First-principles data

(110)-oriented Ti4Co5Ag surface in P4/mmm, #123, 4.2 Å thick | r²SCAN | mean distance to the nearest neighbour: 2.313 Å | distance between the film's outermost nuclei: 2.552 Å | shortest distance between two atoms: 2.198 Å
NbRh in Pmma, #51, Rh-site Au (AuRh) (site 1 of 2), 1 out of 12 | r²SCAN | lattice constant a: 13.73 Å | lattice constant b: 2.834 Å | lattice constant c: 4.856 Å | mean distance from the doped site to its 12 nearest neighbours: 2.831 Å | change in volume per atom: 0.660 %
Mg5Y in P4/mmm, (101) surface, 13.3 Å film | HSE06 (remark: doubtful: it includes the strain energy of another functional's geometry) | surface energy: 0.9 J/m²
LiInW2O8 in C2/c, #15, O-site Cl (ClO) (site 4 of 4), 1 out of 32 | DD-r2SCANH | calculated widest gap near the Fermi level: 3.134 eV | calculated gap between filled and empty levels: 2.335 eV | net spin moment of the cell: 1 μB | largest spin moment on one atom: 0.427 μB
KHS in Cmcm, #63 | OFR2 | calculated smallest direct gap: 3.279 eV
FrRbMnF6 in F-43m, #216, neutral Rb-on-Fr antisite defect (RbFr), supercell size: 36 atoms | PBEsol | net spin moment of the cell: 12 μB | largest spin moment on one atom: 2.487 μB
(11-20)-oriented TiTa2Ru4Al surface in R-3m, #166, 6.5 Å thick | HSE06 | density of states within about 0.2 eV of the Fermi level: 0.515 states/eV per atom
CdHg2Zn2S5 in Cm | HSE06 | formation energy: -0.6 eV per atom
(110)-oriented Sc3Se2S2 surface in C2/m, #12, 3.5 Å thick | WC | work function: 4.1 eV
(11-20)-oriented LiTiTe2 surface in P-3m1, #164, 9.7 Å thick | r²SCAN | magnetic moment: 0.1 μB per atom
RuAgF6 in R-3, #148, neutral Ru-site vacancy (VRu), supercell size: 32 atoms | r²SCAN | calculated gap between filled and empty levels: 0.000 eV
(100)-oriented Ti2Te3 surface in C2/m, #12, 12.0 Å thick | HSE06 | ionization energy: 4.7 eV
MgScPd5Pt in I212121, #24 | MS1 (remark: doubtful: it includes the strain energy of another functional's geometry) | formation energy: -0.7 eV per atom
(11-20)-oriented Co3AgCu2 surface in P3m1, #156, 5.1 Å thick | r²SCAN | magnetic moment: 1.0 μB per atom
HgTl2PbBr4 in C2/m, #12 | SevenNet-l3i5 (machine-learned potential) (remark: doubtful: it relaxed to a cell whose proportions differ from the given one's by over 8%) | shear modulus (Hill average): 2.68 GPa | Young's modulus (Hill average): 6.81 GPa | Poisson's ratio (Hill average): 0.269 | longitudinal speed of sound in a polycrystal: 1.183 km/s | transverse speed of sound in a polycrystal: 0.665 km/s | elastic Debye temperature: 65.05 K
Cu2HgSnS2Se2 in C2, #5 | r2SCANh | calculated widest gap near the Fermi level: 0.391 eV | calculated gap between filled and empty levels: 0.391 eV